Computed values

ZrTa2Al4 (I4/mmm, tetragonal); rSCAN; mean density of states in a window of roughly ±0.2 eV centred on EF: 0.296 states/eV per atom
NiCu3Al (I4mm); PBEsol; enthalpy of formation: -0.10 eV per atom